Simulation summary

crystal	space group	case	functional	cell volume per atom [Å³/atom]
Ag5Li3	P4/mmm	at 9 GPa	r2SCAN	15.0